Computed values

compound, space group, system, functional, remark, result
L10 MnPt, -, "substitutional tantalum on the manganese site (Ta_{Mn}), 1 in 16", TM, -, degree of spin polarisation around E_F -9.51 %; net magnetic moment of the simulation cell (spin only) 4.357 μ_B; maximum site-projected spin moment 3.644 μ_B
Co6Sc2B, No. 225, "neutral cobalt monovacancy (V_{Co}), 36-atom cell", DFT-HSE06, doubtful, degree of spin polarisation around E_F -38.80 %; net magnetic moment of the simulation cell (spin only) 27.48 μ_B
Pd12Rh2Co, No. 12, -, r2SCAN+rVV10, -, degree of spin polarisation around E_F -32.88 %; maximum site-projected spin moment 2.340 μ_B
BiFeBa2O6, No. 225, "(110) facet, 11.7 Å film", DFT-r2SCAN, not the ground state; doubtful, degree of spin polarisation around E_F 84.48 %
Cu3Au-type Pt3Mn, -, "substitutional silicon on the platinum site (Si_{Pt}), 1 in 24", rMS-RPBEl, -, degree of spin polarisation around E_F 32.05 %; net magnetic moment of the simulation cell (spin only) 34.21 μ_B; maximum site-projected spin moment 3.947 μ_B
MnMoNbTa, No. 99, "(110) facet, 6.6 Å film", DFT-HSE06, doubtful, degree of spin polarisation around E_F -19.08 %
manganese selenide (MnSe), No. 166, "neutral manganese monovacancy (V_{Mn}) (7-fold site), 24-atom cell", DFT-r2SCAN, not the ground state, degree of spin polarisation around E_F 34.99 %; net magnetic moment of the simulation cell (spin only) 50.99 μ_B; maximum site-projected spin moment 4.289 μ_B
ZnAu2Mn, -, "(110) film, about 9 Å thick, with Ag for the outermost Au", AM05, doubtful, degree of spin polarisation around E_F -27.70 %
α-tin, No. 227, "substitutional iron dopant (Fe_{Sn}), 6.25% Fe", BLYP, doubtful, degree of spin polarisation around E_F -22.00 %
AlCoIrV, No. 216, -, r2SCAN+rVV10, "doubtful: the average over energy may be far from the value at the Fermi level itself, and can even change the other way", degree of spin polarisation around E_F 91.60 %
Mn3Sr2As2O2, No. 139, "(100) facet, 3.9 Å film", DFT-PBEsol, -, degree of spin polarisation around E_F -52.51 %; maximum site-projected spin moment 3.584 μ_B
Al3RhRu3Ti, No. 99, "substitutional manganese on the titanium site (Mn_{Ti}), 1 in 4", DFT-r2SCAN, -, degree of spin polarisation around E_F 13.21 %
Ga3V, No. 139, "(100) facet, 3.7 Å film", DFT-r2SCAN, doubtful, degree of spin polarisation around E_F -2.43 %
CuNiSr2Sb2, No. 187, "substitutional iron on the nickel site (Fe_{Ni}), 1 in 4", optPBE-vdW, -, degree of spin polarisation around E_F -9.36 %; net magnetic moment of the simulation cell (spin only) 2.562 μ_B; maximum site-projected spin moment 2.588 μ_B
CuAg2Co2, No. 160, "(11-20) facet, 5.3 Å film", DFT-PBEsol, doubtful, degree of spin polarisation around E_F -62.78 %
MgZn2-type EuMg2, -, "(10-10) facet, 5.4 Å film", DFT-PBEsol, -, degree of spin polarisation around E_F 26.92 %; maximum site-projected spin moment 7.070 μ_B